DFT results

We ran r2SCAN on an O atom (bonded to 2 In and 2 Ga at 1.86 to 2.16 Å) in a-InGaZnO$_4$ model prepared by cooling at 3 K/ps (pristine structure from quench run 5) (remark: such values missed their lab check; a learned potential made the glass) and found that its ¹⁷O QCC (C_Q) is -3.03 MHz and its asymmetry parameter η of the electric field gradient tensor is 0.49.